According to r²SCAN+rVV10 on rescaled rev-vdW-DF2 geometries, a single Mg_Si defect 3.1 Å beneath the Si-terminated (111) surface of C54-TiSi2 (lattice constants ordered a < b < c) (remark: the same calculation in rev-vdW-DF2 missed its lab check on pure metals; the clean surface is partly reconstructed) has an E_f(Mg_Si) with respect to solid Mg and Si of 1.16 eV and an energy change on moving the impurity to this site from an equivalent site 4.4 Å below the surface of -0.22 eV. At the rev-vdW-DF2 level, Pt in place of one Ru atom 4.2 Å below the Ru(0001) surface (remark: this method missed its lab check on pure metals) shows an E_f(Pt_Ru) with respect to solid Pt and Ru of -0.07 eV. According to BEEF-vdW on rescaled rev-vdW-DF2 geometries, Sn in place of one W atom 3.1 Å below the Si-terminated tetragonal WSi2(112) surface (remark: the same calculation in rev-vdW-DF2 missed its lab check on pure metals; metastable, as a structure with a displaced host atom lies lower) has a formation energy of substitutional Sn on the W site (relative to bulk solid α-Sn and W) of 3.94 eV and an energy change on moving the impurity to this site from an equivalent site 5.1 Å below the surface of -0.72 eV. At the r²SCAN+rVV10 on rescaled rev-vdW-DF2 geometries level, substitutional Zn at a lattice site 2.2 Å below the stepped Rh(211) surface (remark: the same calculation in rev-vdW-DF2 missed its lab check on pure metals; the slab may have a lower magnetic state) shows an E_f(Zn_Rh) with respect to solid Zn and Rh of -0.85 eV and an energy change on moving the impurity to this site from an equivalent site 4.5 Å below the surface of -0.43 eV. According to r2SCAN meta-GGA, Cu-for-W substitution in amorphous W50Si20N30 (averaged over sites) (remark: not checked against measurements; a learned potential made the glass; the glass settled further at some sites) has an energy of substitution with Cu and W chemical potentials taken from the bulk elements of 1.04 eV. According to rev-vdW-DF2, a single hafnium solute atom on a substitutional site 4.6 Å below the (110) surface of niobium (remark: this method missed its lab check on pure metals) has an E_f(Hf_Nb) with respect to solid Hf and Nb of 0.22 eV. According to RPBE on rescaled rev-vdW-DF2 geometries, W substituting for one Cu atom in the first layer of the Cu(100) surface (remark: the same calculation in rev-vdW-DF2 missed its lab check on pure metals) has an E_f(W_Cu) with respect to solid W and Cu of 3.29 eV and an energy change on moving the impurity to this site from an equivalent site 5.4 Å below the surface of 1.26 eV. At the RPBE on rescaled rev-vdW-DF2 geometries level, Si-terminated NbSi2(10-12) with one Nb atom replaced by Si at a depth of 3.3 Å (remark: the same calculation in rev-vdW-DF2 missed its lab check on pure metals) shows an E_f(Si_Nb) with respect to solid Si and Nb of 3.48 eV and an energy change on moving the impurity to this site from an equivalent site 4.1 Å below the surface of -0.48 eV. At the r²SCAN+rVV10 on rescaled rev-vdW-DF2 geometries level, substitutional I on one Si site 6.1 Å below the Si-terminated CoSi2(111) surface (remark: the same calculation in rev-vdW-DF2 missed its lab check on pure metals; the thin clean slab is slightly more stable with its upper planes slid) shows a substitutional formation energy E_f (μ_I from gaseous HI minus 1/2 H2, μ_Si from bulk solid Si) of 3.80 eV. At the RPBE on rescaled rev-vdW-DF2 geometries level, a single silicon solute atom on a substitutional site 2.3 Å below the (111) surface of platinum (remark: the same calculation in rev-vdW-DF2 missed its lab check on pure metals) shows an E_f(Si_Pt) with respect to solid Si and Pt of -1.53 eV and an energy change on moving the impurity to this site from an equivalent site 4.6 Å below the surface of -0.19 eV. At the RPBE on rescaled rev-vdW-DF2 geometries level, one W atom filling a single Al vacancy in the top atomic layer of the Al-terminated (110) facet of Al3Ti (remark: the same calculation in rev-vdW-DF2 missed its lab check on pure metals) shows an E_f(W_Al) with respect to solid W and Al of 2.38 eV and an energy change on moving the impurity to this site from an equivalent site 5.4 Å below the surface of 0.93 eV. According to BEEF-vdW on rescaled rev-vdW-DF2 geometries, substitutional Si on one Al site 5.8 Å below the Al-terminated RuAl(100) surface (remark: the same calculation in rev-vdW-DF2 missed its lab check on pure metals) has an E_f(Si_Al) with respect to solid Si and Al of -0.33 eV. According to PBEsol on r²SCAN geometries, Li-for-Ta substitution in amorphous Ta50Si20N30 (averaged over sites) (remark: not checked against measurements; a learned potential made the glass) has an energy of substitution with Li and Ta chemical potentials taken from the bulk elements of 0.72 eV. At the PBEsol on r²SCAN geometries level, Mo-for-W substitution in amorphous WSi2 (averaged over sites) (remark: not checked against measurements; a learned potential made the glass) shows an energy of substitution with Mo and W chemical potentials taken from the bulk elements of -0.45 eV. At the RPBE on rescaled rev-vdW-DF2 geometries level, a single silver solute atom on a substitutional site 2.1 Å below the (110) surface of molybdenum (remark: the same calculation in rev-vdW-DF2 missed its lab check on pure metals) shows an E_f(Ag_Mo) with respect to solid Ag and Mo of 2.04 eV and an energy change on moving the impurity to this site from an equivalent site 4.4 Å below the surface of 0.10 eV. According to BEEF-vdW on rescaled rev-vdW-DF2 geometries, I in place of one Pt atom 4.0 Å below the Si-terminated PtSi(011) surface (axes b < a < c) (remark: the same calculation in rev-vdW-DF2 missed its lab check on pure metals; a whole plane shifted sideways, so it may depend on the slab's size; metastable, as a structure with a displaced host atom lies over 1 eV lower) has a substitutional formation energy E_f (μ_I from gaseous HI minus 1/2 H2, μ_Pt from bulk solid Pt) of 5.83 eV. At the r²SCAN+rVV10 on rescaled rev-vdW-DF2 geometries level, As-substituted tetragonal MoSi2(112) (Si-terminated, one Si → As, site depth 4.4 Å) (remark: the same calculation in rev-vdW-DF2 missed its lab check on pure metals) shows an E_form(As_Si) with respect to AsH3(g) − 3/2 H2(g) and solid Si of 0.04 eV. According to r2SCAN meta-GGA, Zr-for-W substitution in amorphous WN (averaged over sites) (remark: not checked against measurements; a learned potential made the glass) has an energy of substitution with Zr and W chemical potentials taken from the bulk elements of -2.71 eV. At the rev-vdW-DF2 level, the TaSi2(10-12) slab with one S atom substituted at the Ta site 3.3 Å below its Si-terminated surface (sulfur relaxes away from the ideal site) (remark: this method missed its lab check on pure metals; a host atom moved far off its site; metastable, as a structure with a displaced host atom lies lower) shows an E_f(S_Ta) referenced to H2S(g) − H2(g) and solid Ta of 3.32 eV and an energy change on moving the impurity to this site from an equivalent site 4.2 Å below the surface of -0.45 eV. According to r²SCAN+rVV10 on rescaled rev-vdW-DF2 geometries, one Sb atom filling a single Si vacancy in the top atomic layer of the Si-terminated (111) facet of NiSi2 (remark: the same calculation in rev-vdW-DF2 missed its lab check on pure metals) has an E_form(Sb_Si) with respect to SbH3(g) − 3/2 H2(g) and solid Si of -1.78 eV and an energy change on moving the impurity to this site from an equivalent site 4.6 Å below the surface of -2.52 eV. At the rev-vdW-DF2 level, Ta substituting for one Si atom 4.2 Å beneath the Ru/Si-terminated (110) surface of CsCl-type RuSi (remark: this method missed its lab check on pure metals) shows an E_f(Ta_Si) with respect to solid Ta and Si of 0.40 eV. According to RPBE on rescaled rev-vdW-DF2 geometries, a single titanium solute atom on a substitutional site 1.5 Å below the (100) surface of tungsten (remark: the same calculation in rev-vdW-DF2 missed its lab check on pure metals) has an E_f(Ti_W) with respect to solid Ti and W of -0.41 eV and an energy change on moving the impurity to this site from an equivalent site 4.6 Å below the surface of 0.00 eV. At the BEEF-vdW on rescaled rev-vdW-DF2 geometries level, Ag in place of one Al atom 2.1 Å below the Al/Ni-terminated NiAl(110) surface (remark: the same calculation in rev-vdW-DF2 missed its lab check on pure metals) shows an E_f(Ag_Al) with respect to solid Ag and Al of 2.02 eV and an energy change on moving the impurity to this site from an equivalent site 4.2 Å below the surface of 0.22 eV. At the r²SCAN+rVV10 on rescaled rev-vdW-DF2 geometries level, O in place of one N atom 0.8 Å below the N-terminated ε-TaN(10-11) surface (remark: the same calculation in rev-vdW-DF2 missed its lab check on pure metals) shows a substitution energy (O taken from gaseous H2O minus H2, N returned to gaseous NH3 minus 3/2 H2) of -0.39 eV and an energy change on moving the impurity to this site from an equivalent site 4.8 Å below the surface of -0.81 eV. According to RPBE on rescaled rev-vdW-DF2 geometries, Cl in place of one Ta atom in the top plane of the Ta(110) surface (Cl relaxes off the site) (remark: the same calculation in rev-vdW-DF2 missed its lab check on pure metals) has a substitutional formation energy E_f (μ_Cl from gaseous HCl minus 1/2 H2, μ_Ta from bulk solid Ta) of -0.82 eV and an energy change on moving the impurity to this site from an equivalent site 4.6 Å below the surface of -3.69 eV. According to r²SCAN+rVV10 on rescaled rev-vdW-DF2 geometries, a single silver solute atom on a substitutional site 1.9 Å below the (100) surface of palladium (remark: the same calculation in rev-vdW-DF2 missed its lab check on pure metals) has an E_f(Ag_Pd) with respect to solid Ag and Pd of -0.09 eV and an energy change on moving the impurity to this site from an equivalent site 3.9 Å below the surface of -0.04 eV. According to RPBE on rescaled rev-vdW-DF2 geometries, one O atom filling a single Si vacancy in the uppermost plane of the Ni/Si-terminated NiSi (111) facet (cell edges b₀ < a₀ < c₀, O sits off the site in the optimized structure) (remark: the same calculation in rev-vdW-DF2 missed its lab check on pure metals) has an E_f(O_Si) referenced to H2O(g) − H2(g) and solid Si of 0.50 eV. According to r²SCAN+rVV10 on rescaled rev-vdW-DF2 geometries, one Cu atom filling a single Al vacancy in the top atomic layer of the Al-terminated (110) facet of Al3Ta (remark: the same calculation in rev-vdW-DF2 missed its lab check on pure metals) has an E_f(Cu_Al) with respect to solid Cu and Al of 0.66 eV and an energy change on moving the impurity to this site from an equivalent site 5.3 Å below the surface of 0.03 eV. According to RPBE on rescaled rev-vdW-DF2 geometries, one Pt atom filling a single Si vacancy in the top atomic layer of the Si-terminated (021) facet of ZrSi2 (axes c < a < b) (remark: the same calculation in rev-vdW-DF2 missed its lab check on pure metals) has an E_f(Pt_Si) with respect to solid Pt and Si of -0.12 eV and an energy change on moving the impurity to this site from an equivalent site 5.6 Å below the surface of -0.42 eV. At the RPBE on rescaled rev-vdW-DF2 geometries level, In in place of one Al atom 4.3 Å below the Al/Rh-terminated RhAl(110) surface (remark: the same calculation in rev-vdW-DF2 missed its lab check on pure metals) shows an E_form(In_Al) with respect to InH3(g) − 3/2 H2(g) and solid Al of 0.31 eV. At the RPBE on rescaled rev-vdW-DF2 geometries level, a single nitrogen solute atom on a substitutional site 2.2 Å below the (0001) surface of titanium (nitrogen relaxes away from the ideal site) (remark: the same calculation in rev-vdW-DF2 missed its lab check on pure metals; magnetic, but relaxed without spin; metastable, as a structure with a displaced host atom lies over 1 eV lower) shows an E_form(N_Ti) with respect to NH3(g) − 3/2 H2(g) and solid Ti of 0.00 eV and an energy change on moving the impurity to this site from an equivalent site 4.5 Å below the surface of 0.06 eV. According to BEEF-vdW on rescaled rev-vdW-DF2 geometries, C_Si in TiSi(210) (Si/Ti-terminated, site depth 5.0 Å) (axes b < c < a) (remark: the same calculation in rev-vdW-DF2 missed its lab check on pure metals) has a substitutional defect formation energy (μ_C from gaseous CH4 minus 2 H2, μ_Si from bulk solid Si) of 3.04 eV.